TiMoSi4 (C2/m), (001)-oriented surface, d_slab = 14.1 Å by DFT-HSE06 (remark: doubtful: it includes the strain energy of another functional's geometry) -> surface energy 1.39 J/m²
In2PAs (Pmn21), (100) surface, 4.2 Å film by MACE-MPA-0+D3(BJ) (machine-learned potential) -> surface energy 0.63 J/m²
Ca3PdCu (P21/m), (010) surface, 8.3 Å film by r²SCAN+SOC (remark: doubtful: it includes the strain energy of another functional's geometry) -> surface energy 0.77 J/m²
VGe2O6 (C2/c), (001)-oriented surface, d_slab = 7.8 Å by CHGNet 0.3.0 (machine-learned potential) -> surface energy 0.83 J/m²
HfZrAg (P4/nmm), (100)-oriented surface, d_slab = 6.2 Å by HSE12 (remark: doubtful: it includes the strain energy of another functional's geometry) -> surface energy 1.74 J/m²
HfTa4Nb5 (P4/mmm), (101)-oriented surface, d_slab = 9.7 Å by DFT-PBEsol -> surface energy 2.53 J/m²
SrCaAg2 (P4/mmm), (110)-oriented surface, d_slab = 5.3 Å by DFT-r2SCAN -> surface energy 0.57 J/m²
HfZr2TiO8 (Imm2), (100)-oriented surface, d_slab = 10.1 Å by DFT-r2SCAN (remark: doubtful: a label or description may not fit the structure that was computed) -> surface energy 1.15 J/m²
SrAuP (I4_1md), (100)-oriented surface, d_slab = 4.3 Å by rev-vdW-DF2 (remark: doubtful: it includes the strain energy of another functional's geometry) -> surface energy 0.97 J/m²
La6SbBi5 (C2/m), (010)-oriented surface, d_slab = 13.9 Å by r²SCAN+D4 (remark: doubtful: it includes the strain energy of another functional's geometry) -> surface energy 1.01 J/m²
Na2CdSTe (P3m1), (11-20)-oriented surface, d_slab = 6.8 Å by DFT-r2SCAN -> surface energy 0.41 J/m²
LiPdH (P4/mmm), (110)-oriented surface, d_slab = 3.9 Å by DFT-HSE06 (remark: doubtful: it includes the strain energy of another functional's geometry) -> surface energy 0.88 J/m²
BaSr2Zn (P4/mmm), (110) surface, 5.6 Å film by MACE-MPA-0 (machine-learned potential) -> surface energy 0.32 J/m²
RbK2SnSb3 (Cm), (010)-oriented surface, d_slab = 4.3 Å by SevenNet-l3i5 (machine-learned potential) -> surface energy 0.22 J/m²
LaO2 (Immm), (100)-oriented surface, d_slab = 11.1 Å by SevenNet-0+D3(BJ) (machine-learned potential) -> surface energy 1.16 J/m²
Ti2Rh (I4/mmm), (110)-oriented surface, d_slab = 6.4 Å by r²SCAN+D3(BJ)-ATM -> surface energy 2.54 J/m²
Ba3Cu2Si4 (C2/m), (110)-oriented surface, d_slab = 7.7 Å by DFT-r2SCAN -> surface energy 0.73 J/m²
RhPt8Pd2 (C2/m), (001)-oriented surface, d_slab = 11.9 Å by r²SCAN+D3(BJ)-ATM -> surface energy 2.26 J/m²
MnFeAs (P-62m), (10-10)-oriented surface, d_slab = 21.4 Å by DFT-PBEsol -> surface energy 1.89 J/m²
BaOsF6 (R-3), (11-20)-oriented surface, d_slab = 3.7 Å by AM05 (remark: doubtful: it includes the strain energy of another functional's geometry) -> surface energy 0.27 J/m²
Ti2MoCu (P4/mmm), (110) surface, 8.9 Å film by PET-MAD-S 1.6 (machine-learned potential) -> surface energy 2.35 J/m²
Ag4Zn (C2/m), (110)-oriented surface, d_slab = 10.2 Å by vdW-DF3-opt2 (remark: doubtful: it includes the strain energy of another functional's geometry) -> surface energy 1.24 J/m²
Y5CuGa4 (P4/mmm), (101) surface, 10.2 Å film by DFT-PBEsol -> surface energy 1.45 J/m²
Ruddlesden-Popper Sr3Fe2O6, (101)-oriented surface, d_slab = 3.7 Å by rigid-ion Morse (force field) (remark: not the ground state) -> surface energy 1.19 J/m²